Computed values

Task: estimate the DFT-LDA result for MoRuCo (Amm2) (-1% biaxial strain in the (001) plane).
Answer: calculated E$_{g}$ 0.00 eV